Computed values

compound; symmetry; functional; remark; result
Ba4Sr2Ca3; #12; r2SCAN meta-GGA; metallic, and in good metals electrons carry most of the heat; "Pugh ratio (K/G) 1.73; longitudinal sound velocity v_L 2.60 km/s; shear-wave speed c_s 1.48 km/s; average sound velocity 1.65 km/s; θ_Debye 128 K; minimum lattice contribution to the thermal conductivity 0.21 W m-1 K-1"
Sc6Ru7Al16; Fm-3m; r2SCAN meta-GGA; -; "imaginary part of the dielectric constant due to interband transitions at 0.5 eV 51; imaginary part of the dielectric constant due to interband transitions at 0.75 eV 68; imaginary part of the dielectric constant due to interband transitions at 1 eV 49; imaginary part of the dielectric constant due to interband transitions at 1.25 eV 34; imaginary part of the dielectric constant due to interband transitions at 1.5 eV 22; imaginary part of the dielectric constant due to interband transitions at 2 eV 12"
P2Te; C2/m; HSE06 hybrid DFT; -; calculated VBM–CBM gap 0.0 eV
Sr3CaRhO6; #167; r2SCAN meta-GGA; -; "Ca quadrupolar coupling constant C_Q (absolute value) 5.75 MHz; highest Ca NQR frequency 1.23 MHz; zz component of the Rh electric-field-gradient tensor in its principal axis system -16.8 ×10²¹ V/m²; η_Q(Rh) 0.20; zz component of the O electric-field-gradient tensor in its principal axis system 9.36 ×10²¹ V/m²; η_Q(O) 0.11"
Pt12Ga3Sb; #123; r2SCAN meta-GGA; -; "450 nm reflectance 62 %; 550 nm reflectance 61 %; 633 nm reflectance 62 %; 650 nm reflectance 62 %"
Am4NiCu3; #6; r2SCAN meta-GGA; -; "Am-projected spin moment magnitude from a calculation with spin-orbit coupling 6.20 μB; Ni-projected spin moment magnitude from a calculation with spin-orbit coupling 0.26 μB; total m_s (with SOC) 27.84 μB per formula unit"
Rb3NaNi2Cl9; P-3m1; r2SCAN+U+rVV10; -; "magnetic polarization J 0.097 T; spin polarization ratio at the Fermi level 80 %"
zircon-type ScPO4; I41/amd; r2SCAN meta-GGA; -; "Pugh ratio (K/G) 1.94; longitudinal sound velocity v_L 8.85 km/s; shear-wave speed c_s 4.89 km/s; average sound velocity 5.45 km/s; θ_Debye 741 K; minimum lattice contribution to the thermal conductivity 2.2 W m-1 K-1"
Cs3NaAg2H6; #164; r2SCAN meta-GGA; -; conduction-band effective mass 1.50 m₀
Ba4SeCl6; #44; r2SCAN+rVV10; -; "m_e* (DOS) 0.94 m₀; conduction band effective density of states N_c at 300 K 2.3e+19 per cm³; CB1–CB2 separation 0.77 eV; hole effective mass m_h* 5.4 m₀; density of states effective mass of holes 8.3 m₀; effective density of states for holes at T = 300 K 6e+20 per cm³"
MgMn5O9F; #1; r2SCAN+U; -; "mean Bader effective charge Q_B of Mg 1.77 e; mean Bader effective charge Q_B of Mn 1.89 e; mean Bader effective charge Q_B of O -1.16 e; mean Bader effective charge Q_B of F -0.77 e"
HfZrRhCu; #38; r2SCAN meta-GGA; -; "5d orbital population per Hf atom (occupied states) 3.0; Hf 5d-band center vs. E_F (occupied states) -2.46 eV; 4d orbital population per Zr atom (occupied states) 3.1; Zr 4d-band center vs. E_F (occupied states) -2.29 eV; 4d orbital population per Rh atom (occupied states) 8.3; Rh 4d-band center vs. E_F (occupied states) -3.20 eV"
RaEuHfZrO6; #216; r2SCAN meta-GGA; -; "Eu-projected spin moment magnitude from a calculation with spin-orbit coupling 6.86 μB; total m_s (with SOC) 6.98 μB per formula unit"
Y2Al3Ge; #25; r2SCAN meta-GGA; -; "450 nm reflectance 48 %; 550 nm reflectance 53 %; 633 nm reflectance 59 %; 650 nm reflectance 61 %"
MnFe6P4; P-6m2; r2SCAN meta-GGA; -; "N_3d(E_F) of Mn in states/(eV·Mn atom) 0.37; N_3d(E_F) of Fe in states/(eV·Fe atom) 0.72; N_3p(E_F) of P in states/(eV·P atom) 0.17"
NaLiCaBr4; #74; r2SCAN+rVV10 shifted to the HSE06 gap; -; "RI at 589 nm (along a) 1.74; index of refraction along b at a wavelength of 589 nm 1.75; refractive index along the c axis at 589 nm 1.75"